{"compound": "rhombohedral Al2 Ga2 Lu1 O12 Sc3", "space_group": "R3", "system": "under uniaxial strain of -1.2% in the [0001] direction", "method": "DFT-PBE", "volume [Å³ per atom]": 11}
{"compound": "rhombohedral Al1 As3 Ga6 P4", "space_group": "R3m", "method": "MACE-MPA-0 (machine-learned potential)", "volume [Å³ per atom]": 22}
{"compound": "orthorhombic Hf3 O8 Sn1", "space_group": "Pmm2", "system": "under uniaxial strain of +2% in the [100] direction", "method": "DFT-PBE", "volume [Å³ per atom]": 12}
{"compound": "cubic Li1 Mn4 Na1 S8", "space_group": "F-43m", "system": "P = 15 GPa", "method": "MACE-MPA-0 (machine-learned potential)", "volume [Å³ per atom]": 15}
{"compound": "trigonal Mg6 S5 Te1", "space_group": "P3m1", "method": "revPBE", "volume [Å³ per atom]": 26}
{"compound": "rhombohedral Mo1 S4 W1", "space_group": "R3m", "system": "+2.4% isotropic strain within the (0001) plane", "method": "MACE-MPA-0+D3(BJ) (machine-learned potential)", "volume [Å³ per atom]": 18}
{"compound": "rhombohedral Au1 Co1 Mn2 Sb2", "space_group": "R3m", "method": "DFT-PBE", "volume [Å³ per atom]": 19}
{"compound": "trigonal Ga1 In1 N2", "space_group": "P3m1", "system": "+3% isotropic strain within the (11-20) plane", "method": "AM05", "volume [Å³ per atom]": 14}